Computed values

Q: What does r²SCAN give for O_i in a-In-Ga-Zn-O (In:Ga:Zn = 2:3:1) (E_F = E_c, μ = ½E(O2), O_a–O_b peroxo species when q = 0, r(O_a–Ga) = 1.93, 1.96 Å, r(O_b–Ga) = 2.00, 2.07 Å) (remark: a learned potential made the glass; not checked against measurements, and a related check on crystals missed; one site in one model)?
A: The defect formation energy E^f[X^q] for q = 0 is 0.83 eV.

Task: estimate the ωB97X-D3(BJ) result for gaseous W(CF3)F5⁺ (doublet, rearranged, cation of: pentafluoro(trifluoromethyl)tungsten).
Answer: zero-point vibrational energy 0.741 eV

Task: estimate the optB88-vdW//rev-vdW-DF2 result for cyclo[CH2CH2CH2CH2CH2]* → cyclo[CH2CH2CH2CH2CH]* + H* on the Si-terminated (110) surface of Mo3Si (remark: the same calculation in rev-vdW-DF2 missed its lab check; the barrier may be too low, as DFT didn't follow the whole path).
Answer: activation barrier relative to the adsorbed reactant 1.12 eV and apparent activation barrier, referenced to the gas-phase reactant 0.55 eV

Q: What does DD-PBE0 on HSE06 geometries give for a Mg_Ga center in β-Ga2O3 (space group #12) (charge +1, spin 1, on the Ga site with 6 O at a mean 2.00 Å, about C1 symmetry, nucleus: Ga with 4 O at 1.81 to 1.90 Å, 4.58 Å from the atom with the most spin)?
A: The ⁶⁹Ga quadrupole coupling constant is 31.6 MHz and the Voronoi spin population of the atom is -0.005 electrons.

Q: What does RPBE on PBEsol geometries give for substitutional Mn on the Cu site at the 1/2⟨110⟩ 60° dislocation in cubic Cu (space group #225) (dislocation with b = 1/2⟨110⟩ lying along ⟨110⟩ in the (111) slip plane, defect–image distance 7.6 Å along the line) (remark: the same calculation in r2SCAN missed its lab check)?
A: The dislocation binding energy E_b (E_b > 0 means attraction) is 0.10 eV.

Task: estimate the ωB97X-D3(BJ) result for gaseous TiS (name: titanium monosulfide).
Answer: q_Hirshfeld(Ti) 0.42 e, q_Hirshfeld(S) -0.42 e, Hirshfeld atomic spin population of titanium 2.11 and Hirshfeld atomic spin population of sulfur -0.11

Task: estimate the r2SCAN+rVV10 with HSE06 band edges result for a Ba_W center in 2H-WS2 (dopant-favourable growth limit, (Δμ_Ba, Δμ_W) = (-4.69, -2.36) eV with respect to the elements) (remark: the defect may not keep this charge in a larger cell; not checked against measurements).
Answer: defect formation energy at the valence band maximum (q = +2) 8.55 eV

Q: What does ωB97X-D3(BJ) give for gaseous InO2 (name: indium dioxide)?
A: The center-to-ligand d_min(In–O) is 1.817 angstrom, the longest In–O distance from the central atom to a ligand is 1.960 angstrom and the O–In–O valence angle is 180 deg.

Task: estimate the r2SCAN ΔSCF result for a Zn atom (neighbours O at 2.03, 2.06, 2.14 and 2.16 Å; H at 1.64 Å; nearest metal Zn at 2.62 Å; 1.64 Å from the defect) at interstitial H (charge -1; as H on metal; nearest metals Zn at 1.6 Å, Zn at 1.7 Å, Zn at 2.7 Å, Zn at 2.7 Å and Zn at 2.8 Å) in a-InZnO (In:Zn = 1:5) (remark: not checked against measurements; a learned potential made the glass; usually not the lowest form at this charge; without the cell's charged background, about 0.2 eV higher per unit of positive charge).
Answer: Zn 2p BE shift vs. mean Zn BE of the defect-free film 0.19 eV

Task: estimate the r2SCAN+rVV10 result for pseudomorphic Co on monolayer h-BN.
Answer: ε_∥ vs. own hcp (0001) (+ tensile, − compressive) 1.4 %

Q: What does GGA-PBEsol give for the Σ29 [11-2](423) STGB in FCC Au (remark: the same calculation in r2SCAN missed its lab check)?
A: The excess energy of the grain boundary per unit area is 0.500 J/m2.

Task: estimate the r2SCAN on r2SCAN+rVV10 geometries result for the reaction Si-H + HBr → Si-Br + H2 of one molecule with one Si-H bond in hydrogenated amorphous silicon nitride (SiN:H) with 20% H (modelled as Si44N62H26) (at one 1.48 Å bond picked as typical, with the attacked Si bonded to 2 H and 2 N, and the leaving H to 1 Si) (remark: barely checked against measurements; the glass is a bond-switching model; other bonds change too; probably about 0.2 eV too low, to judge by coupled cluster on molecules).
Answer: saddle-point energy (isolated molecule + pristine glass taken as zero) 2.29 eV and activation energy relative to the molecule's lowest-energy state next to the bond 0.14 eV

Task: estimate the r²SCAN result for an O atom (neighbours Zn at 1.90 Å (which has 4 O), Zn at 1.95 Å (3 O), Zn at 2.00 Å (4 O), Zn at 2.09 Å (5 O); 3.51 Å from the defect) at an O vacancy (charge +1; the missing O was bonded to 2 Ga and 1 Zn; nearest metals Ga at 2.3 Å, Zn at 2.7 Å, Ga at 3.2 Å, Ga at 3.3 Å and Zn at 3.5 Å) in InGaZnO4 (amorphous) (remark: not checked against measurements; a learned potential made the glass; this form is never the stable one in HSE06).
Answer: one-third of the trace of the ¹⁷O hyperfine tensor -40.9 MHz, ¹⁷O hyperfine principal value (smallest in magnitude) -28.4 MHz, intermediate-magnitude principal value of the ¹⁷O hyperfine tensor -28.6 MHz and ¹⁷O hyperfine principal value (largest in magnitude) -65.6 MHz

Task: estimate the r²SCAN result for a near-interface Ge dangling bond backed by three Ge, SiO2 on Ge(001) (0.7 Å into the Ge from interface 1, total charge +1, reaction: Ge-H + H on an anion → bare Ge + H2) (remark: one path at one site in one model; the reactants have a lower arrangement; not checked against measurements).
Answer: initial-state energy relative to the isolated neutral dangling bond, gas-phase H2 and a hole at the Ge valence-band maximum 0.38 eV

Q: What does GGA-PBEsol give for w-Al0.67Sc0.33N:Gd with Gd at 16.7% of cation sites (stress-free, single Al24Sc16Gd8N48 special quasirandom structure, collective polarization reversal through the hexagonal-BN-like intermediate) (remark: not checked against measurements)?
A: The ferroelectric switching barrier is 79.5 meV per formula unit and the end-point energy difference of the switching path (final minus initial) at fixed dopant arrangement is -0.2 meV per formula unit.

Task: estimate the HSE result for a vacancy of La next to a vacancy of O in hexagonal La2O3 (space group P-3m1) (charge -2, spin 1/2, on the O site with 4 La at a mean 2.39 Å, about Cs symmetry, nucleus: O with 6 La at 2.65 to 2.88 Å, 5.11 Å from the atom with the most spin).
Answer: ¹⁷O Fermi contact term -3.21 MHz, anisotropic ¹⁷O hyperfine coupling constant b (A∥ = a + 2b) -1.31 MHz, eQV_zz/h at the ¹⁷O nucleus 0.85 MHz, quadrupole asymmetry parameter 0.68, Voronoi spin population of the atom 0.034 electrons and p-projected spin magnetization within the atom's PAW sphere 0.003 electrons

Q: What does ωB97M-V//PBE0-D3(BJ) give for the gas-phase reaction ZrEt4 → ZrEt3 + Et (remark: not checked against measurements)?
A: The bond dissociation enthalpy at 298 K is 292.4 kJ/mol, the reaction free energy at 298 K and 1 bar is 238 kJ/mol, the reaction free energy at 500 K and 1 bar is 199 kJ/mol and the reaction free energy at 700 K and 1 bar is 161 kJ/mol.

Task: estimate the scalar-relativistic r2SCAN result for a pair of neutral I and Bi atoms in vacuum (lowest state found, V(r)/(Z_1Z_2e²/4πε_0r)) (remark: not checked against measurements; lacks spin-orbit coupling, which matters here).
Answer: screening function Φ(R = 1.2 Å) 0.00320, screening function Φ(R = 1.3 Å) 0.00233, screening function Φ(R = 1.4 Å) 0.00171, screening function Φ(R = 1.5 Å) 0.00125, screening function Φ(R = 1.6 Å) 0.000913 and screening function Φ(R = 1.8 Å) 0.000456

Task: estimate the transition-state theory on HSE06-D3(BJ)//r2SCAN+rVV10 result for the reaction O-InMe2* + NH3 → O-InMe(NH2)* + CH4 (co-reactant's ligand exchange; following O-H* + InMe3 → O-InMe2* + CH4; the grafted In is bonded to one O and one OH of the surface) on α-cristobalite SiO2(101) with 4.9 Q3 silanols (single Si-OH) per nm² (surface cell area 1.63 nm²) (remark: r2SCAN+rVV10 missed its lab check on barriers).
Answer: log10 k_ads→TS (k in s⁻¹) at 400 °C 3.4

Task: estimate the r2SCAN+rVV10 result for pyridine adsorbed on bare α-MoO3(010) (molecularly adsorbed at 0.77 per nm²).
Answer: adsorbate binding energy E_b (more negative = stronger binding) -0.35 eV

Task: estimate the rev-vdW-DF2 result for CH3 adsorbed on Ru(10-15) (1.35 nm² surface supercell) (remark: the surface itself rearranges; a forced packing, past saturation).
Answer: work function at a coverage of 14.8 per nm² 4.51 eV and average Bader charge per adsorbate at a coverage of 14.8 nm⁻² -0.24 e

Q: What does HSE give for one Si atom replacing C in the vicinity of the SiO2/4H-SiC(1-100) interface (distance to interface 1 = 0.2 Å, in a-SiO2, nearest neighbors 1 × O, 3 × Si) (remark: one site in one model; includes a wider rearrangement of the stack; this method missed its lab check)?
A: The effective Hubbard correlation energy U of the defect at charge +1 is 0.72 eV.

Q: What does r²SCAN give for a Zn atom (bonded to 4 O; 2.57 Å from the defect) at interstitial H (charge +1; as a hydroxyl; nearest metals Ga at 2.3 Å, Zn at 2.6 Å, Ga at 2.7 Å, Zn at 2.9 Å and Zn at 3.1 Å) in amorphous Ga-Zn oxide (Ga:Zn = 1:5) (remark: not checked against measurements; a learned potential made the glass; without the cell's charged background, about 0.2 eV higher per unit of positive charge; with the core hole its sign may differ)?
A: The ΔE_B(Zn 1s, initial state) with respect to the pristine-film Zn average is 0.12 eV and the initial-state Zn 1s core-level binding energy shift relative to the same atom in the defect-free structure is 0.28 eV.

Q: What does ωB97M-V//PBE0-D3(BJ) give for the gas-phase reaction NiBr2 + SiH4 → NiHBr + SiH3Br (remark: not checked against measurements; the program warned about an electronic state)?
A: The ΔH_298K for the reaction is 73.0 kJ/mol, the reaction free energy at 298 K and 1 bar is 63 kJ/mol, the reaction free energy at 500 K and 1 bar is 55 kJ/mol and the reaction free energy at 700 K and 1 bar is 46 kJ/mol.